Calculated properties

| compound | system | method | remark | isotropic ¹⁷O hyperfine coupling [MHz] | principal ¹⁷O hyperfine value (smallest in size) [MHz] | principal ¹⁷O hyperfine value (middle in size) [MHz] | principal ¹⁷O hyperfine value (largest in size) [MHz] |
|---|---|---|---|---|---|---|---|
| amorphous Ga-Zn oxide (Ga:Zn = 5:1) | O atom (neighbours Ga at 1.82 Å (which has 3 O), Ga at 1.91 Å (5 O), Zn at 1.97 Å (5 O); 2.67 Å from the defect) at an O vacancy with one H 2.5 Å away (charge 0; as H on metal; the missing O was bonded to 2 Ga and 1 Zn; the metals nearest to the vacant site are Ga at 1.7 Å, Ga at 1.8 Å, Zn at 2.4 Å, Ga at 2.9 Å and Ga at 3.1 Å) | r²SCAN | not checked against measurements; a learned potential made the glass; this form is never the stable one in HSE06 | -27.8 | -14.8 | -15.5 | -53.1 |